Simulation summary

Task: estimate the r2SCAN result for InGa2P3 in I-4m2 (+2.4% biaxial strain in the (001) plane, other dimensions held).
Answer: energy relative to the unstrained cell 13.18 meV/atom and mean in-plane stress, positive in tension 3.917 GPa

Q: What does r2SCAN+D3(BJ) give for SrO2 in Cmcm (+1.5% uniaxial strain along [001])?
A: The energy relative to the unstrained cell is 1.861 meV/atom and the uniaxial stress, positive in tension is 2.277 GPa.

Task: estimate the r2SCAN result for ScGaZnO4 in R3m (-0.75% biaxial strain in the (0001) plane).
Answer: energy relative to the unstrained cell 1.272 meV/atom and mean in-plane stress, positive in tension -2.446 GPa

Task: estimate the rVV10 result for InS in R-3m (+3% shear strain between [11-20] and [0001]).
Answer: energy relative to the unstrained cell 0.738 meV/atom and shear stress 0.285 GPa

Task: estimate the PBEsol+D3(BJ) result for CdZnSnSe4 in I-4 (+1% biaxial strain in the (001) plane).
Answer: energy relative to the unstrained cell 0.703 meV/atom and mean in-plane stress, positive in tension 0.451 GPa

Task: estimate the rev-vdW-DF2 result for KTaO3 in Pm-3m (+1.2% shear strain between [001] and [110]).
Answer: energy relative to the unstrained cell 0.585 meV/atom and shear stress 1.201 GPa

Task: estimate the r2SCAN result for WO3 in Pm-3m (+2.25% shear strain between [001] and [110]).
Answer: energy relative to the unstrained cell 1.618 meV/atom and shear stress 1.685 GPa

Q: What does rigid-ion Morse (force field) give for Ni2SiO4 spinel (+3% biaxial strain in the (111) plane, other dimensions held)?
A: The energy relative to the unstrained cell is 23.18 meV/atom and the mean in-plane stress, positive in tension is 12.07 GPa.

Q: What does r2SCAN give for rock-salt ZnO in Fm-3m (-1% uniaxial strain along [111])?
A: The energy relative to the unstrained cell is 0.744 meV/atom and the uniaxial stress, positive in tension is -2.442 GPa.

Q: What does SevenNet-l3i5 (machine-learned potential) give for VNi in P2_1/m (+1.6% uniaxial strain along [010], other dimensions held)?
A: The energy relative to the unstrained cell is 2.599 meV/atom and the uniaxial stress, positive in tension is 4.342 GPa.

Q: What does PET-OMat-S (machine-learned potential) give for TiV2MoO6 in R3 (-2.4% biaxial strain in the (11-20) plane)?
A: The energy relative to the unstrained cell is 13.39 meV/atom and the mean in-plane stress, positive in tension is -6.936 GPa.

Task: estimate the AM05 result for KAgO2 in C2/c (+1.5% biaxial strain in the (001) plane, other dimensions held).
Answer: energy relative to the unstrained cell 1.513 meV/atom and mean in-plane stress, positive in tension 0.780 GPa

Q: What does PBEsol give for GeSiN2O in Cm (+0.5% biaxial strain in the (001) plane)?
A: The energy relative to the unstrained cell is 0.513 meV/atom and the mean in-plane stress, positive in tension is 1.333 GPa.

Task: estimate the r2SCAN+D3(BJ) result for orthorhombic Sb2Se3 in Pnma (+2% uniaxial strain along [001]).
Answer: energy relative to the unstrained cell 1.035 meV/atom and uniaxial stress, positive in tension 0.578 GPa

Q: What does r2SCAN give for ScInN2 in R-3m (-1.5% biaxial strain in the (0001) plane)?
A: The energy relative to the unstrained cell is 8.393 meV/atom and the mean in-plane stress, positive in tension is -7.247 GPa.

Q: What does r2SCAN give for Cs2NaInI4 in P2/m (+2% biaxial strain in the (001) plane)?
A: The energy relative to the unstrained cell is 1.550 meV/atom and the mean in-plane stress, positive in tension is 0.255 GPa.